compound; system; theory; remark; core-level Al 2p3/2 binding-energy shift (relative to Al bonded to O and 2 C in gaseous AlMe2(OiPr)) [eV]; initial-state part of the Al 2p3/2 shift (relative to Al bonded to O and 2 C in gaseous AlMe2(OiPr)) [eV]; final-state (screening) part of the Al 2p3/2 shift (relative to Al bonded to O and 2 C in gaseous AlMe2(OiPr)) [eV]
hydroxylated α-Al2O3(0001) surface with 15.3 bridging OH groups per nm²; Al atom (bonded to O and 2 C, and to O of the surface) of intact adsorbed AlMe2(OiPr), at a coverage of 0.73/nm²; r2SCAN ΔSCF on r2SCAN+rVV10 geometries; not checked against measurements; -2.22; -1.24; -0.98